r2SCAN+rVV10, with faces that a learned potential relaxed and DFT didn't gives In₂BiAs (P-4m2) (face: (0 0 1)) a 5 nm particle formation energy from slabs optimized with a machine learning potential rather than DFT of -0.020 eV per atom.
r²SCAN predicts that Y3MgIn (Cmcm) (remark: the magnetic order is undecided) has a net spin moment of 0.25 Bohr magnetons per atom.
r²SCAN gives 8-MnP₄ a net spin moment of 0.00 Bohr magnetons per atom.
r2SCAN, against HSE06's band edges predicts that Hᵢ in CuHg₂AlSe₄ (I-4) has a H⁺ interstitial formation energy at the valence band edge of 0.72 eV.
r2SCAN, harmonic gives Ba₂ZnAs₂ (Ibam) a frequency of the lowest-lying optic mode at the Brillouin-zone centre (r²SCAN, imaginary taken as negative) of 64 cm^-1, a highest zone-centre mode frequency from r²SCAN, neglecting LO–TO splitting of 193 cm^-1, a lowest r2SCAN phonon frequency at zone-boundary points q = G/2 (negative if imaginary) of 31 cm^-1, a largest imaginary phonon frequency (r2SCAN, given as negative, 0 if none) of 0 cm^-1, a highest phonon frequency calculated with r2SCAN of 202 cm^-1 and a r²SCAN mean phonon frequency of 110 cm^-1.
r²SCAN predicts that MnNiAs (P-62m) has a density ρ of 7.63 g/cc, an energy relative to competing phases of 18 meV/atom, a cohesion energy of 3.98 eV per atom and a DOS at the Fermi level of 0.37 per eV per atom.
HSE06 gives magnesite (MgCO₃) (R-3c) a computed E_gap of 7.19 eV.
r2SCAN+rVV10 predicts that Sr₄Ni (Cmcm) has an incompressibility of 16 GPa.
r2SCAN+rVV10 gives RbCrSe₂ (R3m) a ΔEf of -1.10 eV per atom.
r2SCAN+U (on a learned potential's structures, which DFT didn't relax again where its forces were small, with any size correction from that potential's own relaxations) gives NiSnO3 (R-3) an oxygen vacancy migration energy for three-dimensional diffusion of 1.22 eV.
r²SCAN gives Rh3CuAl2 (P4/mmm) a shear modulus of elasticity of 103 GPa and a Young's modulus E of 266 GPa.
r²SCAN predicts that the (103) surface of La3SnO2 (I4/mmm) (remark: perhaps lowered by a distortion) has a surface energy per unit area of 0.88 J/m2.
r²SCAN predicts that ZrNF (Pmmn) has a r2SCAN-calculated ε_inf of 5.56.
HSE06 predicts that Mg₄TeSe₂S (P-4m2) has a computed direct band gap of 3.02 eV, a density ρ of 3.19 g/cc and an energy relative to competing phases of 31 meV/atom.
r2SCAN+rVV10 gives HfIn (P4/mmm) a net spin moment of 0.00 Bohr magnetons per atom.
r²SCAN gives the Y₄ZrN₅ (001) surface (I4/m) a r2SCAN molecular adsorption energy of NH₃ of -0.67 eV.
r2SCAN+rVV10 predicts that neutral Vac_{Ga} in Tl₂InGaTe₄ (I-42m) (remark: unsure) has a vacancy-induced change in total magnetic moment of 0.00 μB.
r²SCAN gives Y₇WSi₈O₂₈ (P1) an incompressibility of 146 GPa.
r²SCAN gives Hf₃ZrO₈ (P-1) an average volume per atom of 11.6 A^3/atom.
HSE06 gives Sr₃MnTi₂O₉ (P-3m1) a computed direct band gap of 3.48 eV.
a learned potential, on slabs that it relaxed and DFT didn't gives Sn₃Si (P-4m2) (face: (0 0 1)) a ⟨γ⟩_Wulff (MLIP-relaxed slabs, not DFT-relaxed) of 0.90 J/m2, a percentage area of the dominant form in the equilibrium habit, from slabs optimised with a machine-learned interatomic potential and not DFT of 28 %, an equilibrium crystal shape (ECS) flatness (slabs relaxed by ML potential, not DFT) of 1.04, an equilibrium crystal shape (ECS) elongation from MLFF-relaxed slabs without DFT relaxation of 1, a Wulff shape sphericity (MLIP-relaxed slabs, no DFT relaxation) of 0.98 and an area fraction of {001} facets in the Wulff shape (MLIP-relaxed slabs, no DFT relaxation) of 2 %.
r2SCAN+rVV10 predicts that Cd₅TeSe₄ (I-4) has a density ρ of 5.65 g/cc, an energy relative to competing phases of 5 meV/atom and a cohesion energy of 2.68 eV per atom.
HSE06, as a correction to r2SCAN+rVV10 predicts that the Cu₂GaAlS₄ (101) surface (I-4) has an ionization energy (HSE06) of 6.14 eV and an E_vac − E_CBM (HSE06, most stable face) of 3.34 eV.
r²SCAN gives TaReSi (Ima2) a density ρ of 14.71 g/cc, an energy relative to competing phases of -38 meV/atom, a cohesion energy of 7.27 eV per atom and a DOS at the Fermi level of 0.27 per eV per atom.
r2SCAN+rVV10 gives MgHgTeSe (R3m) a shear modulus of elasticity of 14 GPa and a Young's modulus E of 38 GPa.
r2SCANh predicts that Ca7Cu16MgS16 (P-3m1) has a net spin moment of 0.00 Bohr magnetons per atom.
r²SCAN predicts that interstitial Zn in Ga2MoO6 (P42/mnm) (remark: with the framework broken) has an E_bind (single Zn interstitial) of 0.67 eV.
r²SCAN gives ZrTiMn₄ (C2/m) an incompressibility of 83 GPa.
py-sc-fermi, on r2SCAN's energies with HSE06's band edges predicts that zincospiroffite (Zn₂Te₃O₈) (remark: or less) has a log10 of the free electron concentration in cm⁻³ at 300 K of 0.00.
r²SCAN gives ScHfOs2 (Fm-3m) a net spin moment of 0.00 Bohr magnetons per atom.
r²SCAN gives interstitial F in Ni3Si2 (Cmcm) a ΔV_rel(F_i) of 14.9 Å^3 and a M_tot(host cell + one F atom) − M_tot(host cell) of 0.00 μB.
r²SCAN gives the Ba₂IrO₃ (001) surface (Immm) an electron work function of 1.50 eV.